Computed values

Crystal  Symmetry  Method  Result
BaAu$_{4}$In$_{2}$  No. 139  r²SCAN  magnitude of e²qQ/h at the In site 14.4 MHz; highest In NQR frequency 2.40 MHz
LaRuSi$_{3}$  No. 107  r²SCAN  magnitude of e²qQ/h at the Ru site 29.0 MHz; highest Ru NQR frequency 8.69 MHz